Computed values

pristine Cu(111), surface Cu atom (bonded to 9 Cu, and to C of the adsorbate; 0.1 Å above the adsorbate-free surface's top heavy atom; one of 2 alike) beside intact adsorbed C2H2, areal coverage of 1.14 per square nanometer | RPBE ΔSCF on r²SCAN+rVV10 geometries | Cu 2p3/2 core-level binding energy (CLBE, Fermi-level reference, aligned to one measured peak): 932.77 eV | ΔEB(Cu 2p3/2) relative to the substrate line: -0.04 eV
bare (111) face of Cu2O, surface Cu atom (bonded to O, and to Cl of the adsorbate; 0.7 Å below the adsorbate-free surface's top heavy atom; Cu-O 1.85 Å, Cu-adsorbate Cl 2.10 Å) beside reacted SiCl4 (split into Cl3Si (on Cu and O) and Cl (on Cu)), areal coverage of 0.81 per square nanometer | HSE06 ΔSCF on r²SCAN+rVV10 geometries (remark: its lab check passed, but had no case like this; another termination may be more stable; the surface is metastable, as it has a lower form; includes a rearrangement of the slab; its calibration, in a metal, may not carry over; other products may be lower; less sure for a transition metal in a compound) | Cu 2p3/2 core ionization energy (relative to the vacuum level of the surface with no adsorbate, calibrated using one experimental peak): 937.80 eV